Simulation summary

YScV<sub>2</sub>O<sub>8</sub> (I-4m2) by DFT (r2SCAN) => calculated density 4.02 g cm⁻³, energy relative to competing phases 17 meV per atom, cohesive energy 6.55 eV atom⁻¹
MoO<sub>3</sub> (Pc) by r²SCAN+rVV10 => calculated density 4.62 g cm⁻³, energy relative to competing phases 17 meV per atom, cohesive energy 5.71 eV atom⁻¹ [measured: MoO3 (orthorhombic, Pnma): density 4.692 g/cm³, cohesive energy 2136 kJ/mol (atomization energy at 0 K)]